| compound | symmetry | theory | result |
|---|---|---|---|
| Ag2SiTeS4 | P1 | r2SCAN+rVV10 shifted to the HSE06 gap | refractive index for 589 nm light polarised at an angle of 47° to the b-axis 2.99; refractive index at 589 nm for light polarized at 37° to a 4.11; refractive index for 589 nm light polarised at an angle of 51° to the b-axis 4.94 |
| LaPd2GeSi | I4mm | r²SCAN | ρ × λ (worst axis) 15.4 ×10⁻¹⁶ Ω m² |
| LaMg2AuSn | I4mm | r²SCAN | compression modulus 64 GPa |
| TlMnMoO6 | P312 | HSE06 | maximum absolute local magnetic moment on Mn (atomic-sphere integration) 2.73 μB |
| Mg2PdSn | P63/mmc | r²SCAN | nearest-neighbour bond length d(Pd–Sn) 2.67 angstrom; nearest-neighbour bond length d(Mg–Pd) 2.79 angstrom |
| NaPmTe2 | R-3m | r2SCAN+rVV10 | electron density-of-states effective mass 1.2 m0; conduction band effective density of states Nc at 300 K 3.2e+19 cm⁻³; energy offset of the second conduction band from the first 2.13 eV; mh* 0.59 m0; effective hole mass for density of states calculations 1.1 m0; 300 K effective density of valence-band states NV 3e+19 cm⁻³ |
| CaZnSb2 | I4/mmm | r2SCAN+rVV10 | avg. Bader vol. (Ca) 14.8 Å3; avg. Bader vol. (Zn) 16.6 Å3; avg. Bader vol. (Sb) 35.0 Å3 |
| Nb2CTeSe | P3m1 | r2SCAN+rVV10 | compression modulus 68 GPa |
| Mg2Cu7Al12 | P-6 | r²SCAN | nearest-neighbour bond length d(Cu–Al) 2.45 angstrom; nearest-neighbour bond length d(Mg–Cu) 2.85 angstrom |
| La3Ir2Ge7 | Cmmm | r²SCAN | density of states at the Fermi energy 0.51 per eV per atom |
| YbIr6Si4 | P-6m2 | r²SCAN | number of electrons in occupied 5d states per Yb atom 2.2; occupied Yb 5d band centre relative to EF -4.26 eV; number of electrons in occupied 4f states per Yb atom 13.5; occupied Yb 4f band centre relative to EF -0.88 eV; number of electrons in occupied 5d states per Ir atom 8.1; occupied Ir 5d band centre relative to EF -3.52 eV |
| PaNF | R-3m | r²SCAN | avg. Bader vol. (Pa) 17.7 Å3; avg. Bader vol. (N) 13.6 Å3; avg. Bader vol. (F) 12.3 Å3 |
| CaMg4Pd15 | P4/mmm | r²SCAN | interband contribution to ε2 at 3 eV 11; interband contribution to ε2 at 5 eV 5.0 |
| Rb2Zn3PuF12 | C2/m | r2SCAN+U | magnetic polarization J 0.17 T |
| Sr2NiPdAl4 | Amm2 | r²SCAN | elastic tensor component C44 29.3 GPa; elastic tensor component C55 29.8 GPa; elastic tensor component C66 62.5 GPa |
| CdSnCl4 | P2/m | r2SCAN+rVV10 shifted to the HSE06 gap | direct optical absorption onset E_onset at 1 μm⁻¹ 4.03 eV; theoretical offset of the absorption onset above the band gap 0.30 eV; direct optical absorption onset E_onset at 10 μm⁻¹ 4.35 eV; absorption coefficient at 589 nm from direct transitions 0.00 per μm; limiting efficiency of a 0.5-micrometre-thick solar cell based on the direct absorption spectrum 0.0 % |